## a shorted capacitor of polar (Pca21) Hf0.5Zr0.5O2 (001) between Ti-ended TiN(111) electrodes, 8 cation planes thick, ordered alloy, rock-salt TiN strained to fit the film, abrupt single-domain model, polarization counted from cubic fluorite, with 1/2 O added and 1/2 H added for each outermost cation at its top interface, polarized away from the top interface
PBEsol on r2SCAN+rVV10 geometries results
remark: the same calculation in HSE06 missed its lab check; the film became distorted at an interface
φBn at the interface where P points from the electrode into the film: 0.66 eV
EC − EF at the interface that the polarisation points towards: 0.29 eV
hole barrier Φh at the interface with negative bound polarization charge: 3.35 eV
p-type SBH (polarization into the interface): 3.72 eV